{"compound": "Rh2O3(II)-type ferric oxide", "system": "+1% uniaxial strain along [100], other dimensions held", "method": "rigid-ion Morse (force field)", "energy difference ΔE with respect to the unstrained lattice [meV atom⁻¹]": 1.111, "uniaxial normal stress (compression negative) [GPa]": 3.742}
{"compound": "Sn3SiC", "space_group": "Ima2", "system": "at 1 GPa", "method": "DFT (r2SCAN)", "lattice parameter a [Å]": 2.936, "b-axis length [Å]": 5.675, "c lattice constant [Å]": 24.41, "ρ_calc [g/cm3]": 6.471, "average nearest-neighbor distance [Å]": 2.325, "shortest C–X distance (X in the first shell) [Å]": 1.672}
{"compound": "Cr2Pd3Pt3", "space_group": "Fmmm", "system": "spins ferromagnetic", "method": "DFT (r2SCAN)", "total magnetic moment per atom [μB/atom]": 0.73}
{"compound": "NbW2CrN2", "space_group": "P4mm", "method": "MACE-MPA-0 (machine-learned potential)", "bulk modulus B0 [GPa]": 319}
{"compound": "CrF6 (chromium hexafluoride)", "space_group": "R-3", "method": "r2SCAN50", "computed E_gap [eV]": 6.16}
{"compound": "MoPtAu", "space_group": "Cmmm", "method": "HISS", "average volume per atom [Å³/atom]": 15.6}
{"compound": "HfTi2Si3", "space_group": "P-1", "method": "SCAN", "density of states within about 0.4 eV of the Fermi energy [states/eV per atom]": 0.398}
{"compound": "Nb3Ru3Ga2", "space_group": "R3m", "method": "PET-MAD-S 1.6 (machine-learned potential)", "bulk modulus B0 [GPa]": 201}
{"compound": "Mg6TiO8", "space_group": "Fm-3m", "system": "+1% uniaxial strain along [001]", "method": "hybrid DFT (HSE06)", "computed minimum direct band gap [eV]": 5.582, "orientationally averaged effective hole mass (harmonic average) [mₑ]": 1.892, "energy difference ΔE with respect to the unstrained lattice [meV atom⁻¹]": 0.619, "uniaxial normal stress (compression negative) [GPa]": 1.970}
{"compound": "Pd2AgCu3", "space_group": "I4/mmm", "system": "I4/mmm order with 56% unlike pairs", "method": "vdW-DF", "density of states within about 0.4 eV of the Fermi energy [states/eV per atom]": 0.268}
{"compound": "Zr3TiTe8", "space_group": "C2/m", "method": "rev-vdW-DF2", "density of states within about 0.4 eV of the Fermi energy [states/eV per atom]": 0.412}
{"compound": "MgHg3Te4", "space_group": "Amm2", "method": "PET-OMat-S (machine-learned potential)", "average volume per atom [Å³/atom]": 36.3}
{"compound": "NbCuTe2", "space_group": "P21/m", "method": "DFT (r2SCAN)", "ΔEf [eV per atom]": -0.41}
{"compound": "Cs2RuCl2Br4", "space_group": "I4/mmm", "method": "SevenNet-0 (machine-learned potential)", "remark": "doubtful: it relaxed to a cell whose proportions differ from the given one's by over 8%; without LO-TO splitting", "highest optical phonon frequency at Γ [cm^-1]": 261}
{"compound": "Ti2SiGeO8", "space_group": "I-4m2", "method": "hybrid DFT (HSE06)", "ρ_calc [g/cm3]": 4.492, "average nearest-neighbor distance [Å]": 1.722, "lattice parameter a [Å]": 6.290, "c lattice constant [Å]": 6.062, "average nearest-neighbor distance at the 8-coordinate Ti site [Å]": 2.103}
{"compound": "Y2ScMo9", "space_group": "R-3m", "method": "DFT (PBEsol)", "average volume per atom [Å³/atom]": 18.5}
{"compound": "Co2FePtNi2", "space_group": "P4mm", "method": "MACE-MPA-0 (machine-learned potential)", "G_Hill [GPa]": 100.1, "Young's modulus E in the Hill approximation [GPa]": 257.6, "single-crystal elastic constant C11 [GPa]": 356.5, "single-crystal elastic constant C12 [GPa]": 80.32, "single-crystal elastic constant C13 [GPa]": 164.2, "single-crystal elastic constant C33 [GPa]": 284.0}
{"compound": "Zr2V2Ge3", "space_group": "C2/m", "method": "DFT (r2SCAN)", "average distance from the Ge site to the atoms in its nearest-neighbour shell [Å]": 2.606}
{"compound": "Tl4Se5Te", "space_group": "I4/m", "method": "revTPSS", "density of states within about 0.2 eV of the Fermi energy [states/eV per atom]": 0.539}
{"compound": "Zr2Cu2GeSiSb2", "space_group": "P-4m2", "method": "DFT (PBEsol)", "density of states within about 0.2 eV of the Fermi energy [states/eV per atom]": 0.226, "G_Hill [GPa]": 55.60, "Young's modulus E in the Hill approximation [GPa]": 143.7, "single-crystal elastic constant C11 [GPa]": 196.3, "single-crystal elastic constant C12 [GPa]": 86.99, "single-crystal elastic constant C13 [GPa]": 89.41}
{"compound": "CaYAu2Sn2", "space_group": "P-3m1", "method": "rev-vdW-DF2", "density of states within about 0.2 eV of the Fermi energy [states/eV per atom]": 0.544}
{"compound": "FeCo3", "space_group": "P-6m2", "method": "DFT (r2SCAN)", "total magnetic moment per atom [μB/atom]": 1.98}
{"compound": "Ti4N2O5", "space_group": "I4cm", "system": "on the lattice of Zr4N2O5", "method": "r2SCAN+D3(BJ)-ATM", "average electron effective mass [mₑ]": 4.80}
{"compound": "Ti6RuTeSe", "space_group": "P-6", "system": "on the lattice of Zr6RuTeSe", "method": "vdW-DF-cx", "density of states within about 0.2 eV of the Fermi energy [states/eV per atom]": 1.282}
{"compound": "SiSn", "space_group": "F-43m", "method": "DFT (PBEsol)", "average electron effective mass [mₑ]": 0.13}
{"compound": "Sc4AuAg2Cd", "space_group": "R-3m", "system": "+2% uniaxial strain along [0001]", "method": "PET-OMat-S (machine-learned potential)", "energy difference ΔE with respect to the unstrained lattice [meV atom⁻¹]": 2.843, "uniaxial normal stress (compression negative) [GPa]": 2.157}
{"compound": "InAlN2", "space_group": "Pca21", "system": "on the lattice of GaAlN2", "method": "GLLB-SC", "orientationally averaged effective hole mass (harmonic average) [mₑ]": 0.821}
{"compound": "Sc4Te3Se", "space_group": "Cmmm", "method": "DFT (r2SCAN)", "lattice parameter a [Å]": 8.211, "b-axis length [Å]": 11.61, "c lattice constant [Å]": 4.086, "ρ_calc [g/cm3]": 5.471, "average nearest-neighbor distance [Å]": 2.791}
{"compound": "NaNdO2", "space_group": "R-3m", "method": "DFT (PBEsol)", "average volume per atom [Å³/atom]": 14.7}
{"compound": "C5H11NO5", "space_group": "Cc", "method": "HSE06+D3", "computed minimum direct band gap [eV]": 7.065}
{"compound": "wolframite-type ScTaO4", "space_group": "P2/c", "method": "vdW-DF-cx", "computed minimum direct band gap [eV]": 4.039}
{"compound": "MnFePd2Ni4", "space_group": "P4/mmm", "system": "-0.5% biaxial strain in the (001) plane", "method": "DFT (PBEsol)", "density of states within about 0.2 eV of the Fermi energy [states/eV per atom]": 0.698, "spin polarisation near the Fermi level [%]": -40.04, "largest single-site spin moment (m_max) [Bohr magnetons]": 3.407, "energy difference ΔE with respect to the unstrained lattice [meV atom⁻¹]": 0.617, "mean in-plane stress (negative in compression) [GPa]": -1.313}